Q: What does rigid-ion Morse (force field) give for AlZnScO$_4$ in No. 160?
A: The wavenumber of the lowest-lying optical phonon at the Brillouin zone centre (negative if imaginary) is 129.9 cm^-1.

Task: estimate the PBE result for W$_3$Ge$_2$Si$_4$ in No. 12.
Answer: wavenumber of the lowest-lying optical phonon at the Brillouin zone centre (negative if imaginary) 107.3 cm^-1

Q: What does SevenNet-0+D3(BJ) (machine-learned potential) give for ordered InGa$_{0.5}$Al$_{0.5}$O$_3$ in No. 148?
A: The wavenumber of the lowest-lying optical phonon at the Brillouin zone centre (negative if imaginary) is 93.18 cm^-1.

Task: estimate the PBEsol result for Al$_2$InP$_2$As in No. 156.
Answer: wavenumber of the lowest-lying optical phonon at the Brillouin zone centre (negative if imaginary) 53.32 cm^-1